At the r2SCAN meta-GGA level, SrAg3(PO4)2 [C2/m] shows a crystallographic density D_x of 5.48 g cm⁻³, an energy above the lowest-energy combination of other phases of 41 meV per atom and a cohesion energy of 4.70 eV atom⁻¹. At the r2SCAN meta-GGA level, Os2 Si2 Zr1 [#57] shows a crystallographic density D_x of 11.73 g cm⁻³, an energy above the lowest-energy combination of other phases of 49 meV per atom, a cohesion energy of 6.90 eV atom⁻¹ and a density of states at the Fermi level of 0.32 per eV per atom. At the DFT (PBE) level, Rb3 Se4 Ta1 [#217] shows a crystallographic density D_x of 4.13 g cm⁻³ and a cohesion energy of 3.74 eV atom⁻¹. According to DFT (PBE), Ga2 Pd3 Pt3 Si1 [#189] has a crystallographic density D_x of 12.96 g cm⁻³, an energy above the lowest-energy combination of other phases of 12 meV per atom, a cohesion energy of 4.80 eV atom⁻¹ and a density of states at the Fermi level of 0.41 per eV per atom.